Simulation summary

We ran r2SCAN on r2SCAN+rVV10 geometries on a surface W atom (bonded to 10 W, and to C and Al of the adsorbate; 0.1 Å above the adsorbate-free surface's top heavy atom) beside the adsorbed product of the step AlHMe2 → AlMe2* + H* on clean W(110) (adsorbed at a surface density of 0.88 × 10¹⁴ per cm²) (remark: the product may have lower forms) and found that its ground-state Bader charge of W is 0.08 e and its Bader charge on core-ionised W, counting the hole's positive charge is -0.55 e.
When an extra W atom in phosphosilicate glass with one P to eight Si (charge +2, mean over cells' lowest sites) is calculated with DFT (r2SCAN) (remark: the glass is a bond-switching model), the atoms-in-molecules (AIM) charge on W is 2.28 e and the total spin magnetic moment is 1.3 Bohr magnetons.